At the hybrid DFT (HSE06) level, C on Si's site next to Mg on Si's site in β-Si3N4 [P63/m] (in its lowest form at each charge) (remark: not checked against measurements) shows a lowest principal value of the elastic dipole (positive if it expands the crystal) (charge -2, Fermi level at the valence band top) of 0.8 eV, a middle principal value of the elastic dipole (positive if it expands the crystal) (charge -2, Fermi level at the valence band top) of 4.2 eV and a highest principal value of the elastic dipole (positive if it expands the crystal) (charge -2, Fermi level at the valence band top) of 19.8 eV. At the PBEsol on r2SCAN geometries level, Os at the C position in tantalum carbide [Fm-3m] (Δμi ≤ 0 and vacancy E_f ≥ 0 as the only bounds on the rich limits, no limits from other compounds) (remark: not checked against measurements) shows a solution energy (Ta-rich, Os from bulk Os) of 6.44 eV and a solution energy (C-rich, Os from bulk Os) of 6.87 eV. At the PBE0-D3(BJ)/SMD//B3LYP-D4 with no outer waters and a literature proton hydration energy level, the aqueous equilibrium [Au(CH3N5)(OH)(H2O)2]²⁺ ⇌ [Au(CH3N5)(OH)2(H2O)]⁺ + H⁺ (ligand, in any protonation state: 5-aminotetrazolate) (remark: the same calculation in ωB97M-V/SMD missed its lab check; the method's mean absolute error on like measurements is 4.1 log units) shows a pKa at 25 °C of -7.6. According to PBEsol ΔSCF on r2SCAN+rVV10 geometries, a surface Si atom (bonded to 3 Si, and to O of the adsorbate; 0.1 Å above the adsorbate-free surface's top heavy atom) beside reacted hexafluoroacetylacetone (enol) (turned into C5H3F6O2 (with H from the slab, on Si)) on H/Si(110) (1 ML, one H on each top Si) (areal coverage of 0.80 per square nanometer) (remark: its lab check passed, but had no case like this; other products may be lower) has a core-level Si 2p3/2 binding energy (from the vacuum level of the adsorbate-free surface, calibrated to one measured line) of 104.96 eV and a core-level Si 2p3/2 binding-energy shift (relative to the substrate's own line) of 0.93 eV. According to HSE06 on r2SCAN geometries, an O atom (bonded to 4 Zn; 3.19 Å from the defect) at interstitial H (charge +1; as a hydroxyl; nearest metals Zn at 2.4 Å, Zn at 2.5 Å, Zn at 2.6 Å, Zn at 2.8 Å and Zn at 2.8 Å) in amorphous ternary oxide containing gallium and zinc in a mole ratio of 1 to 5 (remark: such values missed their lab check; a learned potential made the glass) has a quadrupole coupling C_Q of ¹⁷O of 1.87 MHz. According to r2SCAN on HSE06 geometries, Sc at the Mg position complexed with a vacancy on the Mg sublattice in magnesium oxide (charge 0, spin 1/2, about Cs symmetry, nucleus: Sc with 6 O at 2.03 to 2.18 Å, part of the defect, 4.59 Å from the atom with the most spin) (remark: not checked against measurements; HSE06, which gave the structure, may spread the hole too far) has a quadrupole coupling eQVzz/h of ⁴⁵Sc of 8.84 MHz. According to r2SCAN+rVV10, HF-adsorbed rutile GeO2(110) (surface density 3.7 HF nm⁻², no preadsorbed species) (in-plane supercell area: 1.07 nm2) (remark: sensitive to the slab's thickness) has a mean Bader charge before the modification (surface O bonded to 1 H of the added atoms) of -1.23 e, a mean Bader charge after the modification (surface O bonded to 1 H of the added atoms) of -1.24 e, a mean length of the intact back bonds to Ge before the modification (surface O bonded to 1 H of the added atoms) of 1.787 Å and a mean length of the intact back bonds to Ge after the modification (surface O bonded to 1 H of the added atoms) of 1.925 Å. According to RPBE on rescaled r2SCAN geometries, Br trapped at a vacancy of Si in Ni3Si [Pm-3m] (remark: not checked against measurements; the small cell strains the interstitial, raising its energy) has a log10 of the vacancies per host atom needed to trap half of the Br (100 °C) of -77.8, a log10 of the vacancies per host atom needed to trap half of the Br (400 °C) of -42.8 and a log10 of the vacancies per host atom needed to trap half of the Br (800 °C) of -26.6. According to HSE06 on r2SCAN geometries, a Zn atom (bonded to 4 O; 3.38 Å from the defect) at interstitial H (charge -1; as a hydroxyl; nearest metals Zn at 2.6 Å, In at 2.7 Å, In at 3.0 Å, In at 3.1 Å and In at 3.1 Å) in amorphous In-Ga-Zn oxide (In:Ga:Zn = 2:1:1) (remark: such values missed their lab check; a learned potential made the glass; metals trap two of the electrons, and in HSE06 such forms are almost never as stable as charge +1; includes a lasting rearrangement of the glass) has a quadrupole coupling C_Q of ⁶⁷Zn of -15.8 MHz. At the DFT (r2SCAN) level, the (210) surface of SrO [Fm-3m] (16.2 Å slab, with a stepped cut in a cell of 5.16 × 11.54 Å, for the O atom 0.07 Å below the outermost atom) (remark: may depend on the slab's thickness) shows a Bader charge of -1.55 e and a shortest O-Sr distance of 2.389 Å. At the PBEsol ΔSCF on r2SCAN+rVV10 geometries level, a surface O atom (bonded to 4 La; 0.9 Å below the adsorbate-free surface's top heavy atom) beside reacted HBr (split into Br (on La) and H (on O)) on bare (0001)-oriented slab of hexagonal La2O3 (areal coverage of 0.83 per square nanometer) (remark: its lab check passed, but had no case like this; the substrate's O line converged slowly; other products may be lower; a little less sure, as it converged slowly) shows a core-level O 1s binding-energy shift (relative to the substrate's own line) of -0.15 eV. According to LAK on r2SCAN geometries, a Zn atom (bonded to 3 O; to 4 O without the defect; 2.14 Å from the defect) at an O vacancy (charge +2; the missing O was bonded to 3 In and 1 Zn; nearest metals Zn at 2.1 Å, In at 2.4 Å, In at 2.5 Å, In at 3.0 Å and Zn at 3.7 Å) in amorphous ternary oxide containing indium and zinc in a mole ratio of 2 to 1 (remark: such values missed their lab check; a learned potential made the glass; includes a lasting rearrangement of the glass) has a quadrupole coupling C_Q of ⁶⁷Zn of 49.2 MHz. According to r2SCAN+rVV10, a 6-atom Rh cluster on hydroxylated monoclinic HfO2(-111), with 2.3 terminal OH and 2.3 bridging OH per nm² (remark: this method missed its lab check; reactions weren't searched for, so a lower one may exist) has an energy of a form that breaks surface bonds, relative to the lowest intact form of 1.09 eV. At the DFT (r2SCAN) level, a Zn atom (bonded to 4 O; 4.00 Å from the defect) at an O vacancy with one H 4.2 Å away (charge -1; as H on metal; the missing O was bonded to 1 In and 3 Zn; the metals nearest to the vacant site are Ga at 1.5 Å, In at 1.8 Å, Zn at 2.5 Å, Zn at 2.6 Å and Zn at 3.3 Å) in amorphous 1:1:4 indium-gallium-zinc oxide (remark: such values missed their lab check; a learned potential made the glass; metals trap two of the electrons, and in HSE06 such forms are almost never as stable as charge +1) shows a quadrupole coupling C_Q of ⁶⁷Zn of 15.8 MHz and a field-gradient asymmetry η of 0.37. According to binary-encounter-Bethe (BEB) theory on G0W0 levels//ωB97X-D3(BJ), gaseous InMe2(OMe) (name: methoxodimethylindium) (remark: not checked against measurements) has a total electron-impact ionization cross section at 70 eV of 16.1 Å², a total electron-impact ionization cross section at 100 eV of 15.8 Å², a total electron-impact ionization cross section at 200 eV of 12.9 Å², a total electron-impact ionization cross section at 500 eV of 7.78 Å² and a total electron-impact ionization cross section at 1000 eV of 4.78 Å². At the r2SCAN on HSE06 geometries level, Ca at the Al position complexed with Cl at the O position in α-alumina [R-3c] (charge +1, spin 1/2, about C1 symmetry, nucleus: Al with 6 O at 1.85 to 1.97 Å, 1.87 Å from the atom with the most spin) (remark: the isotropic part lacks core polarization) shows an isotropic ²⁷Al hyperfine coupling a of -11.7 MHz and an axial ²⁷Al hyperfine coupling b (A∥ = a + 2b) of 0.68 MHz. According to PW6B95-D3(BJ)//ωB97X-D3(BJ), the reactant complex of the gas-phase protolysis InF3 + (CH3)2NNH2 → In(CH3N(CH3)NH)F2 + HF (singlet) (remark: not checked against measurements) has an enthalpy at 298 K relative to the separated reactants of -149.8 kJ/mol. At the DFT (r2SCAN) level, a Si dangling bond (backed by two Si and one Ge, a model of the Pb1 centre) near the interface of SiO2/Si0.5Ge0.5(001) strained to Si (1.0 Å into the Si0.5Ge0.5 from interface 1, total charge 0, reaction: Si• + HCl → Si-Cl + H) (remark: one path at one site in one model; a route with other bond changes is lower; not checked against measurements) shows a forward barrier of 1.61 eV and a reverse barrier of 0.27 eV. At the DFT-LDA level, perovskite-structured PbTiO3 (single-domain (110) thin film, 0% in-plane biaxial strain, P1 structure, pseudocubic notation with a ≤ b, 0 K, strain held fixed) (remark: the same calculation in r2SCAN+rVV10 missed its lab check; the cell is polar, so this may be a frozen ferroelectric's response; r2SCAN+rVV10 missed a lab check of how strain shifts anatase's soft mode) shows a polarization induced by 1 MV/cm (normal to the film, in the softer sense) of 15.10 μC/cm² and an energy density stored at 1 MV/cm (normal to the film, in the softer sense) of 8.14 J/cm³. At the DFT (r2SCAN) level, defect complex V_O + 2 F near the heterointerface of a monoclinic HfO2(001) film on amorphous SiO2 (defect depth 0.8 Å from interface 2, host m-HfO2) (remark: one site in one model; not checked against measurements) shows a binding energy (positive if bound) relative to 2 free F atoms (charge 0 before and after) of 13.31 eV and a binding energy (positive if bound) relative to 2 free F atoms (Fermi level at the CBM of monoclinic HfO2) of 13.30 eV. According to RPBE ΔSCF on r2SCAN+rVV10 geometries, a surface Ti atom (bonded to 5 N, and to N of the adsorbate; 0.1 Å below the adsorbate-free surface's top heavy atom; one of 2 alike) beside the adsorbed product of the step SiH2(NEt2)2 → SiH2(NEt2)* + NEt2* on pristine TiN (100) facet (areal coverage of 0.86 per square nanometer) (remark: its lab check passed, but had no case like this; the program warned about the relaxation's electronic state; the product may have lower forms) has a core-level Ti 2p3/2 binding-energy shift (relative to the substrate's own line) of 0.02 eV. According to PBEsol at r2SCAN's lattice, interstitial H next to interstitial H in ZnTe [F-43m] (charge 0, nearly D2d symmetry) has a bond length H-H (at the defect, 64-site cell, one k-point) of 0.774 Å. According to r2SCAN ΔSCF on HSE06 geometries, a Hf atom (bonded to 6 O at 2.05 to 2.26 Å; 2.6 Å from the defect's centre; 3.4 Å into the amorphous HfO2 from the interface) at an O vacancy (charge 0; 5.1 Å into the amorphous HfO2 from the interface) in a stack of a-HfO2-coated a-Al2O3 (remark: atoms' shifts narrowly missed their lab check; one small model of the interface; the frozen core made Hf's shifts 21% too large in test molecules) has a core-level Hf 4f binding-energy shift (relative to the mean line inside the amorphous HfO2 without the defect) of -0.41 eV. According to r2SCAN ΔSCF on r2SCAN+rVV10 geometries, a C atom (in C8H20N2Si; bonded to N and 3 C; C-N 1.47 Å, C-C 1.53 Å) of reacted SiH2(NHtBu)2 (split into C8H20N2Si (on O and Ru) and 2 × H (on Ru)) on Ru(0001)-(2×2) with 0.25 ML of O in hcp sites (areal coverage of 0.57 per square nanometer) (remark: not checked against measurements; other products may be lower) has a core-level C 1s binding-energy shift (relative to C bonded to N and 3 C in gaseous SiH2(NHtBu)2, after adding the adsorbate-free surface's work function) of -0.42 eV, an initial-state part of the C 1s shift (relative to C bonded to N and 3 C in gaseous SiH2(NHtBu)2, after adding the adsorbate-free surface's work function) of 0.97 eV and a final-state (screening) part of the C 1s shift (relative to C bonded to N and 3 C in gaseous SiH2(NHtBu)2, after adding the adsorbate-free surface's work function) of -1.39 eV.